Simulation summary

PBEsol against the same mixture relaxed again gives TiCoPt in Cmcm (compare: mixture) a PBEsol energy relative to the mixture of competing phases of -35 meV/atom.

r²SCAN+rVV10 gives In$_2$BaTe$_2$S$_2$ in C2, no. 5 a ΔE$_f$ of -1.07 eV per atom.

r2SCAN predicts that the (100) surface of titanium niobium silicide (Ti$_2$NbSi) in P4$_2$/n, no. 86 has an E$_{surf}$ of 2.38 J m⁻².

r2SCAN predicts that rubidium copper oxide (RbCuO$_2$) in Cmcm, no. 63 has a crystallographic density D$_x$ of 3.87 g cm⁻³, an energy relative to competing phases of -78 meV/atom and an E$_{coh}$ of 3.72 eV per atom.

r²SCAN+U gives molybdenum oxide (Mo$_4$O$_{11}$) in Pc, no. 7 a crystallographic density D$_x$ of 4.03 g cm⁻³ and an energy relative to competing phases of 4 meV/atom.

r2SCAN gives hafnium titanium nitride (Hf$_3$TiN$_4$) in Cmmm, no. 65 a shear modulus μ of 174 GPa and a Young's modulus (Y) of 431 GPa.

HSE06 gives Al$_2$Cu$_2$SeS$_3$ in C2, no. 5 a calculated E$_g$ (direct) of 2.85 eV and a calculated band gap including spin-orbit coupling of 2.85 eV.

r2SCAN predicts that calcium aluminum chromium oxide (Ca$_2$AlCrO$_5$) in Ima2, no. 46 has an incompressibility of 149 GPa.